Compound; Symmetry; Functional; Interband ε2 (0.5 eV); Interband ε2 (0.75 eV); Interband ε2 (1 eV); Interband ε2 (1.25 eV); Interband ε2 (1.5 eV); Interband ε2 (2 eV)
YScIrCu; F-43m; r2SCAN meta-GGA; 50; 57; 19; 12; 11; 11
Te; Pm-3m; r2SCAN+rVV10; 67; 17; 5.9; 2.9; 1.6; 0.68